compound	space group	system	theory	result
NiRhSe6	P-1	-	DFT-r2SCAN	bulk modulus 36 GPa
BaCrPdAs2	I-4m2	-	DFT-r2SCAN	nearest neighbours (Cr–As) 2.51 Å; nearest neighbours (Pd–As) 2.51 Å; nearest neighbours (Ba–As) 3.47 Å
ordered Mg0.5Cd0.5Te	R3m	-	r2SCAN+rVV10	electron mass (in the ab plane) 0.14 m_e; electron mass (along c) 0.18 m_e
K2AgCl4	P4/mmm	-	r2SCAN+rVV10	energy of formation -1.57 eV/atom
Rb2BaZn2O4	C2/m	-	DFT-r2SCAN	energy of formation -1.76 eV/atom
SrAgAlGe2	I-4m2	-	DFT-r2SCAN	states at the Fermi level 0.39 per eV per atom
LaSc5Ir4	P4/mmm	Ir-193 Moessbauer spectrometry	DFT-r2SCAN	mean isomer shift against Ir metal 1.28 mm/s
ScZn2In	P4/mmm	-	DFT-r2SCAN	reflectance (450 nm) 56 %; reflectance (550 nm) 54 %; reflectance (633 nm) 54 %; reflectance (650 nm) 54 %
VFe2Ni	P4/mmm	-	DFT-r2SCAN	net moment 0.70 μB/atom
Ni5PdPt6	Cmmm	-	DFT-r2SCAN	energy of formation -0.11 eV/atom
La3SiN4F	Pnma	-	DFT-r2SCAN	mean Bader basin volume (La) 18.6 Å³; mean Bader basin volume (Si) 3.2 Å³; mean Bader basin volume (N) 15.2 Å³; mean Bader basin volume (F) 12.8 Å³
K14Cd9Tl21	P-62m	-	DFT-r2SCAN	electrons per atom (filled shells, K 3p) 6.0; band centre from the Fermi level (filled shells, K 3p) -15.75 eV; electrons per atom (filled shells, Cd 4d) 10; band centre from the Fermi level (filled shells, Cd 4d) -9.17 eV; electrons per atom (filled shells, Tl 6s) 1.6; band centre from the Fermi level (filled shells, Tl 6s) -6.25 eV